* clean In<sub>0.5</sub>Ga<sub>0.5</sub>As(110) surface, recoil ejection of Ga from the surface, kick along the outward normal to the Ga atom, which has 3 Ga-As bonds to the surface and lies 0.84 Å below the highest atom, 1.46 nm² cell at 0 K, one trajectory after a recoil of 6.373 eV: r2SCAN molecular dynamics elevation of Ga relative to its starting height at an elapsed time of 13.94 fs 0.57 Å, elevation of Ga relative to its starting height at an elapsed time of 25.76 fs 1.02 Å, elevation of Ga relative to its starting height at an elapsed time of 41.8 fs 1.55 Å, elevation of Ga relative to its starting height at an elapsed time of 59.58 fs 2.08 Å, elevation of Ga relative to its starting height at an elapsed time of 75.15 fs 2.53 Å, elevation of Ga relative to its starting height at an elapsed time of 95.26 fs 3.06 Å